DFT results

| Crystal | Case | Theory | Remark | V$_{top}$ − V$_{bottom}$ (mean electrostatic potential at each layer's atoms) [mV] |
|---|---|---|---|---|
| two-layer SnS$_2$ with antiparallel alignment and atomic planes ordered AbC AcB from bottom to top | sites lettered from the bottom, anions in capitals | HSE06 on r2SCAN+rVV10 geometries | not checked against measurements | 5.0 |
| a parallel bilayer of BN in Ab Bc stacking | at +2% biaxial strain, sites lettered from the bottom, anions in capitals | HSE06 on r2SCAN+rVV10 geometries | not checked against measurements | 117.9 |
| two-layer SnSe$_2$ with antiparallel alignment and atomic planes ordered AbC AcB from bottom to top | under a vertical pressure of 8 GPa, sites lettered from the bottom, anions in capitals | rev-vdW-DF2 with spin-orbit coupling | not checked against measurements | 80.9 |
| two-layer PtSe$_2$ with antiparallel alignment and atomic planes ordered AbC AcB from bottom to top | under a vertical pressure of 8 GPa, sites lettered from the bottom, anions in capitals | HSE06 on r2SCAN+rVV10 geometries | not checked against measurements | 155.9 |
| an antiparallel bilayer of HfSe2 in AbC AcB stacking | under a vertical pressure of 8 GPa, sites lettered from the bottom, anions in capitals | HSE06 on r2SCAN+rVV10 geometries | not checked against measurements | 49.3 |
| a parallel bilayer of InSe in AbbA BccB stacking | under a vertical pressure of 0.5 GPa, sites lettered from the bottom, anions in capitals | HSE06 on r2SCAN+rVV10 geometries | not checked against measurements | -0.7 |